Within SevenNet-0 (machine-learned potential), Ga2Si2O7 [C2/m] is found to have an E_f of -2.34 eV atom⁻¹.